Measurements on NiSi (Pnma) find a density of 5.927 g/cm³ (X-ray).
Q: What does GGA-PBEsol give for B2 nickel monosilicide (space group Pm-3m)?
A: The density is 6.527 g/cm³, the mean distance to the nearest neighbour is 2.429 Å, the lattice constant a is 2.805 Å and the shortest distance from Ni to another atom is 2.429 Å.

Task: estimate the r²SCAN result for trigonal ordered Al0.5Ga0.5N (space group P3m1) (-3% equibiaxial strain in (11-20), other strain components zero).
Answer: mean distance to the nearest neighbour 1.865 Å, shortest distance from Ga to its first shell of neighbours 1.893 Å and longest distance from Ga to its first shell of neighbours 1.918 Å

Q: What does GGA-PBEsol give for hexagonal Ti5Si3C (space group P63/mcm)?
A: The calculated band gap is 0.00 eV.

Q: What does HSE06@PBE give for cubic strontium hydride fluoride (SrHF) (space group F-43m) (biaxial ε∥ = +0.75%, (001) plane)?
A: The calculated smallest direct gap is 5.940 eV.